Computed values

* monoclinic Pb4Ca2Se3S3 (space group #10): r2SCAN meta-GGA incompressibility 55 GPa
* tetragonal FeK2FCl4 (space group #123): SevenNet-0 (machine-learned potential) (remark: not the ground state) elastic tensor component C44 9.62 GPa, Poisson's ratio νH in the Hill approximation 0.279, polycrystalline longitudinal elastic wave velocity vl 3.703 km/s, S-wave velocity of the polycrystalline material 2.051 km/s, Debye temperature from elastic constants 227.8 K
* orthorhombic Al2Fe3 (space group #43), -0.8% (010) biaxial strain: PET-OMat-S (machine-learned potential) strain-induced change in total energy 1.525 meV/atom, avg. in-plane stress (+ = tension) -2.389 GPa
* tetragonal Cu4Lu (space group #87): r²SCAN+rVV10 D(E) averaged from about 0.2 eV below to about 0.2 eV above EF 0.299 states/eV per atom
* cubic ordered Ba0.75Sr0.25Po (space group #221): r2SCAN meta-GGA formation enthalpy -1.84 eV per atom
* Mn4Ni (space group I4/m): SevenNet-l3i5 (machine-learned potential) (remark: without LO-TO splitting) top zone-centre optical mode 293 1/cm
* tetragonal In5AgLa (space group #123): BEEF-vdW formation enthalpy -0.25 eV per atom
* tetragonal Li2MgGeS4 (space group #121): DFT (PBEsol) volumetric mass density 2.442 g/cm^3, mean distance to the closest neighbouring atom 2.297 Å, a 5.430 Å, mean bond length between the Ge site and its 4 nearest neighbours 2.227 Å
* Zr2PtPd3Si4 (space group P-4m2): AM05 calculated E_gap 0.00 eV
* Ti5Ni2Si2Ge2 (space group P3m1): DFT (PBEsol) formation enthalpy -0.39 eV per atom
* monoclinic InSeO3Cl (space group #11): SevenNet-0 (machine-learned potential) lowest ω_opt(Γ) (< 0 if imaginary) 49.77 1/cm
* monoclinic AuRhBa4 (space group #12): HSE06 hybrid DFT formation enthalpy -0.41 eV per atom